First-principles data

Compound, Case, Method, Scandium–carbon separation (2 closest C atoms neighbouring Sc or its initial position) [Å], Longitudinal force constant between Sc and each of the 2 nearest C atoms neighboring it or its starting site [eV/Å²], Minimum scandium–silicon separation within the combined coordination environment of Sc and its starting site [Å], Sc–Si stretching force constant for the nearest Si among the neighbors of Sc and of its initial site [eV/Å²], Sc–Si distance for the 2nd to 3rd nearest Si atoms among the neighbors of Sc and of its initial site [Å], Sc–Si bond-stretching force constant k (2nd–3rd closest Si among the neighbours of Sc and of its original site) [eV/Å²]
4H-silicon carbide, "Sc_C, 4H polytype, hexagonal C site, charge state +1, Sc relaxed off-center, resembling a vacancy-interstitial pair", r²SCAN, 2.19, 7.9, 2.24, 16.8, 2.36, 12.8